Calculated properties

At the r2SCAN with HSE06 band edges level, a potassium interstitial in quartz (SiO2) (space group P3221) (remark: a lower state may be missing; a further charge may be stable) shows a most positive stable charge state of 1 e and a minimum stable charge state of 0.00 e. According to DD-RSH-CAM, a boron interstitial in polar orthorhombic ZrO2 (remark: a lower state may be missing; this method missed its lab check) has a most positive stable charge state of 3 e and a minimum stable charge state of -1 e. At the DD-RSH-CAM level, an indium substitutional in Ge-I (remark: this method missed its lab check) shows a most positive stable charge state of 0.00 e and a minimum stable charge state of -1 e. At the r2SCAN with HSE06 band edges level, an arsenic atom occupying an aluminum lattice site in YAl3N4 (space group Cm) (alloy with ordered site occupancy, 2a crystallographic site with 4 adjacent nitrogen atoms, 1.96 Å away on average) shows a most positive stable charge state of 2 e.